Calculated properties

compound  space group  system  method  remark  result  experiment
H-transfer step from adsorbed CH2NH2 to the Ru(0001) surface, CH2NH2* → CH2NH* + H*  -  -  harmonic transition-state theory on RPBE//rev-vdW-DF2  -  log10 of the rate constant of the forward reaction in s⁻¹ at 200 °C 2.4; log10 of the rate constant of the forward reaction in s⁻¹ at 300 °C 4.3; log10 of the rate constant of the forward reaction in s⁻¹ at 400 °C 5.6; log10 of the site-normalized backward rate constant in s⁻¹ at unit coverages, 300 °C 1.7  -
reactant complex for gas-phase oxidative addition of HI to Ru(CH2CHCHCH2)(CO)2 to give RuH(CH2CHCHCH2)I(CO)2  -  singlet  ωB97X-D3(BJ)  -  scissile I–H bond distance 1.62 Å; MBO of the I–H bond that breaks in the reaction 0.95; Ru-I bond distance (bond that forms during the reaction) 2.69 Å; Mayer bond index of the Ru-I bond that the reaction creates 0.55; Ru-H bond distance (bond that forms during the reaction) 3.49 Å; Mayer bond index of the Ru-H bond that the reaction creates 0.00  -
Si(111) with a full layer of Cl, one on each top Si atom  -  etch step (*Si)3SiCl + HF(g) → (*Si)2SiClF + *SiH (HF breaking the Si-Si back bond), 1.15 nm² cell  r2SCAN+rVV10  not checked against measurements  E_ads of the reactant prior to reaction (more negative = stronger binding) -0.17 eV  -
hydroxylated α-cristobalite SiO2(101) (single silanols, 4.9 OH/nm²)  -  band of the torsion of OH bonded to Si (one mode per cell) at the reacting site after the step O-HfCl3* + N2H4 → O-HfCl2(NHNH2)* + HCl (earlier: HfCl4 binds at O-H and loses Cl as HCl), 1.6 nm² cell  r2SCAN+rVV10  not checked against measurements; the product may have lower forms  IR intensity per cell with the field normal to the surface 3.5 km/mol  -
splitting of surface-bound MoO(NH)(OH) into surface-bound MoO2(NH) and one hydrogen adatom on the (001) face of beta-Mo2N terminated by molybdenum and nitrogen  -  -  rev-vdW-DF2  this method missed its lab check; the program warned about an electronic state  activation energy from the adsorbed reactant 0.82 eV  -
YAu2  I4/mmm  -  RPBE  -  cell length a 3.7905 Å; unit-cell edge length c 9.155 Å  a = 3.691, c = 8.959 Å (MoSi2 type)
HfO2 (monoclinic, (001) orientation) between TiN(111) electrode layers  -  Hf atom (bonded to 5 O at 1.99 to 2.39 Å and 1 Ti at 2.96 Å; 2.7 Å into the monoclinic HfO2(001) from the electrode's outer plane) in a stack  PBEsol ΔSCF on r2SCAN geometries  atoms' shifts narrowly missed their lab check; one small model of the interface; a final state screened by an electron from the metal, up to 1 eV under the poorly screened one; the oxide's binding energies are probably too high  Hf 4f core-level shift relative to the free HfF4 molecule (solid BE from E_F, molecular BE from E_vac) -8.74 eV  -
β-Si3N4(0001) substrate with reactive-site densities of 6.0 NH2/nm² and 6.0 NH/nm²  -  reaction Hf-N-H* + TaCl5 → Hf-N-TaCl4* + HCl (next cycle's ligand exchange; following N-H* + HfCl4 → N-HfCl3* + HCl and then N-HfCl3* + NH3 → N-HfCl2(NH2)* + HCl and then N-HfCl2(NH2)* + NH3 → N-HfCl(NH2)2* + HCl and then N-HfCl(NH2)2* + NH3 → N-Hf(NH2)3* + HCl; the grafted Hf is bonded to one N and two NH2 of the surface), 1.50 nm² cell  HSE06-D3(BJ)//r2SCAN+rVV10  r2SCAN+rVV10 missed its lab check on barriers; a higher saddle may lie on the way; other bonds change too  E_a from the adsorbed state 0.70 eV; E_a,overall incl. desorption (largest energy increase from any state to a later one) 1.76 eV  -